Simulation summary

Q: What does transition-state theory on HSE06-D3(BJ)//r²SCAN+rVV10 give for the reaction O-[C3H9Si]* + Si2Cl6 → O-Si(SiCl3)Cl2* + [C3H9Si]Cl at a full inhibitor layer of (dimethylamino)trimethylsilane (bound by SiMe3(NMe2) + H* → SiC3H9* + C2H7N; 2.8 per nm²), less one molecule per cell, on amorphous SiO2 with 4.1 OH per nm² (1.45 nm² cell, gas at 10 Pa) (remark: not checked against measurements; a higher saddle may lie on the way; one patch of a glass that a learned potential made; the slab has a lower form; with estimated vibrations)?
A: The log10 of the rate constant from the adsorbed state in s⁻¹ at 400 °C is -7.3.